First-principles data

isolated slab with 7 metal-atom layers built from bulk P21/c Hf$_{0.5}$Zr$_{0.5}$O$_{2}$ in the (001) orientation, Hf and Zr in alternate planes, bare | r2SCAN+rVV10 (remark: not checked against measurements) | specific surface energy (mean of both faces): 1.93 J m⁻² | relative energy ΔE referenced to monoclinic P21/c bulk: 458.1 meV per cation | relative energy of the parent bulk polymorph, referenced to bulk monoclinic P21/c: 0.4 meV per cation | unsigned vacuum potential jump ΔV$_{vac}$ between opposite faces: 0.11 eV
slab model of the orthorhombic Pca21 HfO$_{2}$ (011) surface (free-standing, 8 cation layers), polar axis c, at +1.5% biaxial strain, with 1 × (OH⁻ added on the positive face and H⁺ added on the negative face) per 38 Å² cell | HSE06 on r2SCAN+rVV10 geometries (remark: not checked against measurements) | specific surface energy (mean of both faces, relative to the equally strained crystal and free H2O at 0 K): 1.15 J m⁻² | energy relative to the bulk monoclinic (P21/c) phase without strain and free H2O at 0 K: 430.5 meV per cation | energy of the bulk counterpart under the same strain above the strain-free bulk P21/c phase: 87.7 meV per cation | E(products) − E(reactants) per pair of charges put on the faces when the bare slab takes up H$_{2}$O: -2.435 eV